First-principles data

DFT-LDA run on monolayer α-In₂Se₃-type Ga₂SeTe₂ whose planes run Se, Ga, Te, Ga, Te from the bottom, the polar form is the one with its fourfold metal below, in a form with one metal between sixfold and fourfold, on its own relaxed lattice (remark: not checked against measurements; rough, as the gap is nearly or fully closed; the gap closes away from the polar form, so it's sensitive to the k-mesh) finished: E − E_polar = -19.95 meV per 5-atom cell
r²SCAN run on single-layer α-In₂Se₃-structured AlInSe₃ with atomic planes Se/Al/Se/In/Se from the bottom up, polar AbBaC form in the polar form's cell, polar form meaning the one with the fourfold metal on the bottom side (remark: not checked against measurements) finished: E − E_polar = -3.71 meV per 5-atom cell
r²SCAN+rVV10 run on an α-In2Se3-type monolayer of AlInSe2Te (Se-Al-Te-In-Se from the bottom), the polar form is the one with its fourfold metal below, in the reversed form with its fourfold metal above, on the polar form's lattice (remark: not checked against measurements) finished: E − E_polar = -17.90 meV per 5-atom cell, ΔV (vacuum above minus vacuum below) = 1.293 V
r²SCAN+rVV10 run on one-layer AlInSSe₂ sheet isostructural with α-In₂Se₃, atomic layers Se-Al-S-In-Se counted from the bottom, relative to the polar form with its fourfold metal at the bottom, AbCaB form (both metals sixfold, middle anion centred), on the polar lattice (remark: not checked against measurements) finished: E − E_polar = 561.14 meV per 5-atom cell
GGA-PBEsol run on monolayer Al₂Se₃ in the α-In₂Se₃ structure, in a form that is polar, but stacked as AbBaC, on its own relaxed lattice (remark: not checked against measurements) finished: E − E_polar = 2.25 meV per 5-atom cell
DFT-LDA run on an α-In2Se3-type monolayer of Ga2S3, at -1% biaxial strain, in a form with sixfold metals and the middle anion off-centre, on the polar form's lattice (remark: not checked against measurements) finished: E − E_polar = 112.32 meV per 5-atom cell
r²SCAN+rVV10 run on an α-In2Se3-type monolayer of GaInSe3 (Se-Ga-Se-In-Se from the bottom), the polar form is the one with its fourfold metal below, in a form with sixfold metals and the middle anion centred (AbCaB), on the polar form's lattice (remark: not checked against measurements) finished: E − E_polar = 529.53 meV per 5-atom cell
GGA-PBEsol run on an α-In2Se3-type monolayer of Ga2S2Se (S-Ga-S-Ga-Se from the bottom), the polar form is the one with its fourfold metal below, in a form with sixfold metals and the middle anion centred (AbCaB), on the polar form's lattice (remark: not checked against measurements) finished: E − E_polar = 430.36 meV per 5-atom cell
GGA-PBEsol run on one-layer GaInSeTe₂ sheet isostructural with α-In₂Se₃, atomic layers Te-Ga-Se-In-Te counted from the bottom, relative to the polar form with its fourfold metal at the bottom, AbCaB form (both metals sixfold, middle anion centred), on the polar lattice (remark: not checked against measurements; the gap closes away from the polar form, so it's sensitive to the k-mesh) finished: E − E_polar = 620.26 meV per 5-atom cell
DFT-LDA run on an α-In2Se3-type monolayer of In2S2Se (S-In-S-In-Se from the bottom), the polar form is the one with its fourfold metal below, in a form with sixfold metals and the middle anion off-centre, on its own relaxed lattice (remark: not checked against measurements) finished: E − E_polar = -36.47 meV per 5-atom cell
GGA-PBEsol run on an α-In2Se3-type monolayer of Ga2Se2Te (Se-Ga-Te-Ga-Se from the bottom), in a form that is polar, but stacked as AbBaC, on its own relaxed lattice (remark: not checked against measurements; rough, as the gap is nearly or fully closed; the gap closes away from the polar form, so it's sensitive to the k-mesh; the polar form is unstable) finished: E − E_polar = -1.26 meV per 5-atom cell
r²SCAN+rVV10 run on α-In₂Se₃-type monolayer of Al₂S₂Se (S-Al-Se-Al-S from the bottom), in a form that is polar, but stacked as AbBaC, on the polar form's lattice (remark: not checked against measurements) finished: E − E_polar = -9.93 meV per 5-atom cell